Computed values

Sc incorporated on the Y sublattice (ScY) in CuMg3Y2 (R-3m) (1 of 8 replaced) was studied in PET-MAD-S 1.6 (machine-learned potential), where its substitutional energy equals 0.20 eV.
S incorporated on the O sublattice (SO) (site 1 of 2) in Bi2MgO6 (P42/mnm) (1 of 24 replaced) was studied in HSE06 hybrid DFT, where its computed largest eigenvalue gap in the neighborhood of the Fermi level equals 0.489 eV and its computed electronic gap between occupied and empty levels equals 0.489 eV. Experimentally, undoped Bi2MgO6 (P42/mnm) has an optical gap of 1.61 eV (diffuse reflectance).
A neutral Zn vacancy (VZn) in Fe2IrZn (Cmmm) (32 atoms per supercell) was studied in PBEsol+DMFT, where its maximum long-time d-shell magnetic moment in the paramagnetic phase equals 2.083 μB and its largest instantaneous d-electron local moment equals 2.483 μB.
Neutral C in an interstitial position (C_i) in Bi3Ca9N2 (P-3m1) (28-atom host supercell, chemical potentials taken from the elemental phases) was studied in DFT (PBEsol), where its defect formation energy equals -0.33 eV.
Within r2SCAN+SOC, a (010)-oriented surface of PdSeTe (P21/m) (film thickness 11.7 Å) is found to have a work function Φ of 5.08 eV.
Within MACE-MPA-0 (machine-learned potential), AuIn2Pd (Fm-3m) (remark: without LO-TO splitting) is found to have an ω_max(Γ) of 119 cm-1.
FeO6RuSr (P312) was studied in r2SCAN meta-GGA, where its G_Hill equals 47.29 GPa, its Young's modulus E in the Hill approximation equals 124.4 GPa, its largest local magnetic moment (spin contribution) equals 2.598 μB, its formation energy referenced to the P-31m phases of SrRu2O6 and SrFe2O6 equals -13.22 meV/atom, its Hill-averaged Poisson ratio equals 0.316 and its longitudinal sound velocity v_l (polycrystalline) equals 6.068 km s⁻¹.
Within HSE06 hybrid DFT, a (001)-oriented surface of InPoRb (Cmcm) (film thickness 8.3 Å) (remark: doubtful: it includes the strain energy of another functional's geometry) is found to have an E_surf of 0.26 J m-2.
Within MACE-MPA-0 (machine-learned potential), a (10-11)-oriented surface of Cr6Ge6Y (P6/mmm) (film thickness 3.9 Å) is found to have an E_surf of 1.48 J m-2.
Pb incorporated on the Al sublattice (PbAl) (site 5 of 8) in ordered AlAs0.875Sb0.125 (Cm) (1 of 16 replaced) was studied in PBEsol+D3(BJ), where its computed largest eigenvalue gap in the neighborhood of the Fermi level equals 0.261 eV and its computed electronic gap between occupied and empty levels equals 0.000 eV.
Within mBEEF, Ca4Ir (Pm-3m) is found to have a DOS within ~0.4 eV of E_F of 0.619 states/eV per atom.
W substituting for Nb in cubic perovskite BaNbO3 (Pm-3m) (1 in 7) was studied in DFT (PBEsol), where its substitutional energy equals 2.29 eV.